Calculated properties

Within r2SCAN, Mg31Ru32AsP32 [Cm] is found to have a formation energy of -0.68 eV/atom.
AgCu7P8N16 [I-4] was studied in PBEsol, where its formation energy equals -0.24 eV/atom.
CaV3O8 [C2/m] was studied in r2SCAN, where its formation energy equals -2.75 eV/atom.
Within r²SCANh, Ca7MgTi16O40 [Fmm2] is found to have a formation energy of -3.38 eV/atom.
Within vdW-DF3-opt2, TaNbS4 [Pm] is found to have a formation energy of -1.14 eV/atom.
Mg2ZnSe2S [Cmc21] was studied in HSE06+D3, where its formation energy equals -1.26 eV/atom.
BaHf4N6 [C2/m] was studied in r2SCAN, where its formation energy equals -1.78 eV/atom.
Within r2SCAN, CsPaO3 [Pm-3m] is found to have a formation energy of -3.30 eV/atom.
Sc2Ir5B3 [P4/mbm] (no spin) was studied in r2SCAN, where its formation energy equals -0.72 eV/atom.
Ti2Nb2GaC3 [P63/mmc] was studied in r2SCAN, where its formation energy equals -0.78 eV/atom.
Within HSE06, strontium orthogermanate [P21/c] is found to have a formation energy of -2.58 eV/atom.
Sr14Nb6O29 [P1] was studied in HSE06, where its formation energy equals -2.95 eV/atom.
cubic perovskite strontium nickelate was studied in r2SCAN, where its formation energy equals -1.74 eV/atom.
CaMg(AsO4)F [C2/c] was studied in r2SCAN, where its formation energy equals -2.73 eV/atom.
Sc4TlAl [P-6m2] was studied in r2SCAN, where its formation energy equals -0.37 eV/atom.
Within r2SCAN, Ca2Zn12Al5 [R-3m] is found to have a formation energy of -0.18 eV/atom.
Zr2ZnGa3 [Cm] was studied in r2SCAN, where its formation energy equals -0.61 eV/atom.
Within HSE06, KGaTe2 [Fdd2] is found to have a formation energy of -0.79 eV/atom.
Sc4Bi3Se [Cmmm] was studied in r2SCAN, where its formation energy equals -1.05 eV/atom.
Within r²SCAN+rVV10, BiCuO2 [P21/m] is found to have a formation energy of -1.00 eV/atom.
PbY4Te3 [I4/mmm] was studied in r²SCAN+rVV10, where its formation energy equals -1.42 eV/atom.
Within r2SCAN, SrLaAuSi3 [Fmmm] is found to have a formation energy of -0.80 eV/atom.
LaCo2B2 [I4/mmm] was studied in r2SCAN, where its formation energy equals -0.44 eV/atom.
Within r²SCAN+rVV10, Y2InSe [Cmcm] is found to have a formation energy of -1.35 eV/atom.